tetragonal Ca2Zn3InGa4 (space group P-4m2), point defect V(Ca)^{×}, 30-atom supercell, referenced to the pure elements | DFT (r2SCAN) | energy of formation: 3.04 eV
monoclinic Hf3NbV8 (space group Cm), point defect v(V)^{×} (site 2 of 4), 36-atom supercell, referenced to the pure elements | DFT (r2SCAN) | energy of formation: 1.84 eV